Calculated properties

Formula	System	Theory	Remark	E<sub>b</sub>(H) referenced to H interstitial 4.9 Å inside a-In<sub>2</sub>O<sub>3</sub>, bound > 0, E<sub>F</sub> = E<sub>V</sub> of a-In<sub>2</sub>O<sub>3</sub> [eV]	E<sub>b</sub> (positive if bound) vs. interstitial H 4.9 Å into amorphous In<sub>2</sub>O<sub>3</sub>, E<sub>F</sub> at mid-gap of amorphous In<sub>2</sub>O<sub>3</sub> [eV]	Binding energy (positive if bound) relative to interstitial H 4.9 Å into the amorphous In<sub>2</sub>O<sub>3</sub>, Fermi level at the CBM of amorphous In<sub>2</sub>O<sub>3</sub> [eV]
substitutional Al on an In site with added H near the amorphous HfO<sub>2</sub>/amorphous In<sub>2</sub>O<sub>3</sub> interface	0.3 Å into the a-In<sub>2</sub>O<sub>3</sub> from interface 1	HSE06	one site in one model; not checked against measurements	-0.43	-0.43	-0.43